SiOCH, modeled as methylated amorphous SiO2 with 2.8 Si-CH3 and 1.4 OH per nm², MoOCl4 adsorbed, 1.45 nm² supercell
functional: transition-state theory on ωB97M-V//r2SCAN+rVV10
remark: not checked against measurements; one patch of a glass that a learned potential made; the slab may have a lower form
activation energy for molecular desorption from the Arrhenius equation at 250 °C: 0.74 eV
base-10 logarithm of the rate constant for desorption of the intact molecule in s⁻¹ at 150 °C: 8.6
base-10 logarithm of the rate constant for desorption of the intact molecule in s⁻¹ at 250 °C: 10.3
base-10 logarithm of the rate constant for desorption of the intact molecule in s⁻¹ at 350 °C: 11.4
base-10 logarithm of the rate constant for desorption of the intact molecule in s⁻¹ at 450 °C: 12.2

amorphous Si3N4 with 4.3 NH2 and 4.3 NH per nm², Mo(CO)6 adsorbed on a full inhibitor layer of pivalic acid (bound by tBuCOOH + NH2* → C5H9O2* + NH3; 3.4 per nm²), less one molecule per cell,, 1.16 nm² cell
functional: transition-state theory on HSE06-D3(BJ)//r2SCAN+rVV10
remark: not checked against measurements; one patch of a glass that a learned potential made; the slab has a lower form; with estimated vibrations
activation energy for molecular desorption from the Arrhenius equation at 250 °C: 0.55 eV
base-10 logarithm of the rate constant for desorption of the intact molecule in s⁻¹ at 150 °C: 9.9
base-10 logarithm of the rate constant for desorption of the intact molecule in s⁻¹ at 250 °C: 11.2
base-10 logarithm of the rate constant for desorption of the intact molecule in s⁻¹ at 350 °C: 12.0

bare tungsten(110), MoCl5 adsorbed on a full inhibitor layer of pentanenitrile (bound by BuCN → C5H8N* + ½ H2; 2.7 per nm²), 1.48 nm² supercell
functional: transition-state theory on rev-vdW-DF2//r2SCAN+rVV10
remark: not checked against measurements; with estimated vibrations
activation energy for molecular desorption from the Arrhenius equation at 400 °C: 1.46 eV
base-10 logarithm of the rate constant for desorption of the intact molecule in s⁻¹ at 250 °C: 4.6
base-10 logarithm of the rate constant for desorption of the intact molecule in s⁻¹ at 400 °C: 7.7
base-10 logarithm of the rate constant for desorption of the intact molecule in s⁻¹ at 550 °C: 9.7

bare ruthenium(0001), TiCl4 adsorbed on a full inhibitor layer of aniline (bound by aniline → C6H6N* + ½ H2; 1.9 per nm²), less one molecule per cell,, 1.57 nm² supercell
functional: transition-state theory on rev-vdW-DF2//r2SCAN+rVV10
remark: not checked against measurements; with estimated vibrations
activation energy for molecular desorption from the Arrhenius equation at 250 °C: 2.84 eV
base-10 logarithm of the rate constant for desorption of the intact molecule in s⁻¹ at 150 °C: -16.4
base-10 logarithm of the rate constant for desorption of the intact molecule in s⁻¹ at 250 °C: -9.9
base-10 logarithm of the rate constant for desorption of the intact molecule in s⁻¹ at 350 °C: -5.5